First-principles data

DFT (r2SCAN) run on hexagonal Nb5Ge3, neutral Nb vacancy (8-fold site), 32-atom cell, Ge-rich growth conditions finished: formation energy = 0.73 eV
r2SCAN+D3(BJ) run on calcium metatantalate (CaTa2O6) [C2/m, No. 12], neutral antisite Ta on the Ca sublattice, 36-atom supercell, referenced to the pure elements finished: formation energy = 6.13 eV
DFT (PBEsol) run on Sc6AsP2Sb3 [C2/m], neutral O interstitial, 36-atom cell, from the pure elements finished: formation energy = -1.90 eV
SevenNet-l3i5 (machine-learned potential) run on BaGa2Si2 [Cmcm, No. 63], neutral Ga vacancy, 30-atom supercell, referenced to the pure elements finished: formation energy = 1.22 eV
PET-OMat-S (machine-learned potential) run on Y2Pd4Ga3Ge [P-4m2], neutral Pd-on-Ga antisite (4-fold site), 30-atom cell, from the pure elements finished: formation energy = 0.27 eV
DFT (PBEsol) run on Pt6AuIn [P4/mmm], neutral Pt-on-Au antisite, 32-atom cell, from the pure elements finished: formation energy = -0.28 eV
MACE-MPA-0 (machine-learned potential) run on Ru6CoAg [P4/mmm, No. 123], neutral antisite Ag on the Co sublattice, 32-atom supercell, referenced to the pure elements finished: formation energy = 1.91 eV
DFT (PBEsol) run on V2SiN2S2 [P-6m2, No. 187], neutral Si self-interstitial, 28-atom supercell, referenced to the pure elements finished: formation energy = 7.20 eV
PBEsol+D3(BJ) run on RbAuC2 [P4/mmm], neutral Rb interstitial, 32-atom cell, from the pure elements (remark: doubtful: it includes the strain energy of another functional's geometry) finished: formation energy = -0.72 eV
optB88-vdW run on BaPtSn3 [I4mm, No. 107], neutral Pt vacancy, 25-atom supercell, referenced to the pure elements (remark: doubtful: it includes the strain energy of another functional's geometry) finished: formation energy = 1.83 eV
DFT (r2SCAN) run on Sc2ZrGa9 [P4/mmm, No. 123], neutral B in an interstitial position, 48-atom supercell, referenced to the pure elements finished: formation energy = 1.96 eV
r2SCAN+rVV10 run on BaPd2Al [R-3m, No. 166], neutral antisite Pd on the Al sublattice, 52-atom supercell, referenced to the pure elements (remark: doubtful: it includes the strain energy of another functional's geometry) finished: formation energy = 0.95 eV
DFT (r2SCAN) run on In5Ga3As4Sb4 [P1, No. 1], neutral Sb vacancy (site 4 of 4), 32-atom supercell, referenced to the pure elements finished: formation energy = 2.23 eV
DFT (r2SCAN) run on Ni6Sb [P4/mmm, No. 123], neutral antisite Ni on the Sb sublattice, 28-atom cell, Sb-rich growth conditions finished: formation energy = 1.57 eV
PET-OMat-S (machine-learned potential) run on Nb4WMo5 [P4/mmm, No. 123], neutral antisite Nb on the W sublattice, 40-atom supercell, referenced to the pure elements finished: formation energy = -0.12 eV
r2SCAN+D3(BJ) run on barium diselenite (BaSe2O5) [C2/c, No. 15], neutral Cu in an interstitial position, 32-atom supercell, referenced to the pure elements finished: formation energy = 1.55 eV
hybrid DFT (HSE06) run on LaVNiP2 [I-4m2, No. 119], neutral antisite Ni on the vanadium sublattice, 25-atom supercell, referenced to the pure elements (remark: doubtful: it includes the strain energy of another functional's geometry) finished: formation energy = 0.91 eV
DFT (r2SCAN) run on MgLaPt [P31m, No. 157], neutral Mg vacancy, 27-atom supercell, referenced to the pure elements finished: formation energy = 1.24 eV
PBEsol+D3(BJ) run on Ga8TeSe4S3 [P3m1], neutral Ga-on-Se antisite (site 2 of 4), 48-atom cell, from the pure elements (remark: doubtful: it includes the strain energy of another functional's geometry) finished: formation energy = 3.12 eV
PET-OMat-S (machine-learned potential) run on La5ZnPb3 [P63/mcm, No. 193], neutral Zn vacancy, 36-atom supercell, referenced to the pure elements finished: formation energy = 0.51 eV
r2SCAN+SOC run on La2Rh3GaSi4 [P-4m2, No. 115], neutral Si vacancy (site 2 of 3), 30-atom supercell, referenced to the pure elements (remark: doubtful: it includes the strain energy of another functional's geometry) finished: formation energy = 1.96 eV
r2SCAN-L run on Ba2AgAuAs2 [P-6m2], neutral Ag vacancy, 24-atom cell, from the pure elements (remark: doubtful: it includes the strain energy of another functional's geometry) finished: formation energy = 0.50 eV
rMS-RPBEl run on CaY2In9 [P4/mmm], neutral In vacancy (site 2 of 4), 24-atom cell, from the pure elements (remark: doubtful: it includes the strain energy of another functional's geometry) finished: formation energy = 1.15 eV
r2SCAN+D3(BJ)+SOC run on RuIr6Ga [P4/mmm, No. 123], neutral Ru vacancy, 32-atom supercell, referenced to the pure elements finished: formation energy = 2.75 eV